First-principles data

compound & space group & case & theory & remark & mean outward NN displacement Δr around the defect [Å] & largest displacement of a host atom [Å] \\
\hline
La4SbP2Se & P2/m, monoclinic & neutral phosphorus-on-antimony antisite (P(Sb)), 32 atoms/cell & DFT-r2SCAN & - & -0.120 & 0.123 \\
Cs2Zn3S4 & Ibam, orthorhombic & neutral cesium vacancy (V(Cs)), 36 atoms/cell & DFT-r2SCAN & - & -0.045 & 0.362 \\
Au5AgSb & P4/mmm, tetragonal & neutral antimony vacancy (V(Sb)), 28 atoms/cell & DFT-r2SCAN & - & -0.108 & 0.110 \\
Rb2LaBiS4 & P2/m, monoclinic & neutral sulfur vacancy (V(S)) (next to 1 Bi and 2 La), 32 atoms/cell & DFT-HSE06 & - & -0.066 & 0.567 \\
Zn3AsCl3 & Pm, monoclinic & neutral arsenic-on-chlorine antisite (As(Cl)) (site 3 of 3), 28 atoms/cell & DFT-r2SCAN & - & -0.080 & 0.175 \\
TiTe & P4/nmm, tetragonal & neutral titanium-on-tellurium antisite (Ti(Te)), 32 atoms/cell & r²SCAN+D3(BJ) & - & -0.013 & 0.157 \\
Ti3SnC & Cmcm, orthorhombic & neutral tin-on-carbon antisite (Sn(C)), 30 atoms/cell & DFT-r2SCAN & - & 0.344 & 0.381 \\
CaLaCo4 & F-43m & neutral La-on-Ca antisite, 24-atom cell & DFT-r2SCAN & - & 0.053 & 0.072 \\
RuNi4 & I4/m, tetragonal & neutral nickel vacancy (V(Ni)), 30 atoms/cell & DFT-r2SCAN & - & -0.032 & 0.048 \\
Li3BaTa4O12 & Im-3 & neutral Li vacancy, 40-atom cell & DFT-r2SCAN & - & 0.132 & 0.133 \\
SrCa2LaRu & P4/mmm, tetragonal & neutral lanthanum vacancy (V(La)), 30 atoms/cell & DFT-r2SCAN & - & 0.121 & 0.220 \\
HfMo2N3 & P6322, hexagonal & neutral hafnium-on-molybdenum antisite (Hf(Mo)) (site 2 of 2), 36 atoms/cell & DFT-r2SCAN & - & -0.005 & 0.074 \\
Mg2GeO4 & Fddd, orthorhombic & neutral germanium vacancy (V(Ge)), 28 atoms/cell & DFT-r2SCAN & - & -0.058 & 0.216 \\
Ag6InAl & P4/mmm, tetragonal & neutral aluminum vacancy (V(Al)), 32 atoms/cell & DFT-r2SCAN & - & -0.005 & 0.087 \\
Y5Ni2Sn & Fmmm, orthorhombic & neutral yttrium vacancy (V(Y)) (14-fold site), 32 atoms/cell & DFT-r2SCAN & - & -0.046 & 0.207 \\
ZrPdAs & P63/mmc & neutral Zr vacancy (site 2 of 2), 36-atom cell & DFT-r2SCAN & - & -0.023 & 0.101 \\
CdSn4Se5 & I4, tetragonal & neutral selenium vacancy (V(Se)) (next to 1 Cd and 5 Sn), 30 atoms/cell & DFT-PBEsol & - & -0.282 & 1.644 \\
Cd4S2SeTe & Amm2, orthorhombic & neutral sulfur-on-tellurium antisite (S(Te)), 32 atoms/cell & DFT-r2SCAN & - & -0.212 & 0.215 \\
CaCrP2O7 & P-1, triclinic & neutral calcium vacancy (V(Ca)), 44 atoms/cell & DFT-HSE06 & not the ground state & 0.244 & 1.068 \\
Sc4As3S & Cmmm & neutral S-on-As antisite (site 1 of 2), 32-atom cell & DFT-r2SCAN & - & -0.005 & 0.014 \\
BaCoSe2O8 & R-3 & neutral O vacancy (4-fold site), 36-atom cell & DFT-r2SCAN & - & -0.251 & 0.256 \\
PbCdS2 & P1, triclinic & neutral lead vacancy (V(Pb)) (site 3 of 3), 24 atoms/cell & DFT-r2SCAN & - & 0.072 & 0.152 \\
Zn2SeTe & R3m, rhombohedral & neutral zinc-on-tellurium antisite (Zn(Te)), 28 atoms/cell & DFT-HSE06 & - & -0.101 & 0.306 \\
Ti2Sn3SSe9 & P1, triclinic & neutral tin vacancy (V(Sn)) (site 2 of 3), 30 atoms/cell & rVV10 & - & -0.016 & 0.707 \\